We ran r²SCAN-D4/SMD//B3LYP-D4 with no outer waters on the aqueous conversion of [Zn(C10H8N2)(H2O)4]²⁺ (octahedral, singlet, ligand bound by 2 ring N) to [Zn(C10H8N2)(H2O)3]²⁺ (trigonal bipyramidal, singlet, ligand bound by 2 ring N) (balanced by liquid water; ligand, in any protonation state: 2,2′-bipyridine) (remark: not checked against measurements) and found that its standard ΔG at 25 °C is 8.6 kJ mol⁻¹.
When a C atom (in C9H17HfN2; bonded to 3 H and N; one of 4 alike) of reacted HfCp(NMe2)3 (split into C9H17HfN2 (on Ge) and C2H6N (on Si)) on Si0.5Ge0.5(100)-p(2×2) (clean, asymmetric-dimer model) (θ = 0.82 nm⁻²) is calculated with PBEsol ΔSCF on r²SCAN+rVV10 geometries (remark: its lab check passed, but had no case like this; one random arrangement of the alloy; other products may be lower), the C 1s BE (vs. E_vac of the adsorbate-free surface, one-point calibration to experiment) is 291.03 eV.